Calculated properties

Ti₃Ru₂Mg₃ (space group #189) by MACE-MPA-0 (machine-learned potential) -> enthalpy of formation -0.21 eV/atom
Co3Mn2Pd2Ni (space group P-4m2) by MACE-MPA-0 (machine-learned potential) -> enthalpy of formation 0.04 eV/atom
palladium(II) selenide (space group #166) by r2SCAN+rVV10 -> enthalpy of formation -0.24 eV/atom
SrAu₂ZnSn (space group #5) by r²SCAN -> enthalpy of formation -0.55 eV/atom
Nb₂Ti₂BiSb (space group #107) by DFT-LDA (remark: doubtful: it includes the strain energy of another functional's geometry) -> enthalpy of formation -0.09 eV/atom
Hf₂CoIn (space group #123) by SCAN (remark: doubtful: it includes the strain energy of another functional's geometry) -> enthalpy of formation -0.36 eV/atom
SnCd₂ZnSe₄ (space group #1) by r²SCAN -> enthalpy of formation -0.60 eV/atom
Pb₂RuTaO₆ (space group #123) by rMS-RPBEl -> enthalpy of formation -1.41 eV/atom